r²SCAN+rVV10 run on Ca4PuTe5 [I4/mmm] finished: Ca-3d N(E_F) per eV per Ca atom = 0.065, Pu-6d N(E_F) per eV per Pu atom = 0.27, Pu-5f N(E_F) per eV per Pu atom = 1.04, Te-5s N(E_F) per eV per Te atom = 0.001, Te-5p N(E_F) per eV per Te atom = 0.020
r2SCAN meta-GGA run on monoclinic MgGeB2O6 [C2/c] finished: E_f = -2.39 eV/atom